| crystal | space group | theory | bulk modulus [GPa] | measured |
|---|---|---|---|---|
| Na2LiTiF6 | P21/c | r2SCAN+U | 58 | - |
| Ag2MgSiSe4 | Pc | r2SCAN meta-GGA | 51 | - |
| Ca2Pd2Ge | C2/c | r2SCAN meta-GGA | 68 | - |
| TaZnGa2 | P4/mmm, tetragonal | r2SCAN meta-GGA | 139 | - |
| ferroelectric LiTaO3 | R3c | r2SCAN+rVV10 | 139 | bulk modulus = 126.36 GPa (trigonal, 298 K, adiabatic, Hill average of single-crystal elastic constants) |
| Ba2VO4 | P21/c | r2SCAN+U | 69 | - |
| MgHfN2 | R-3m, rhombohedral | r2SCAN meta-GGA | 197 | - |
| Gd4Mo4O11 | Pbam, orthorhombic | r2SCAN meta-GGA | 178 | - |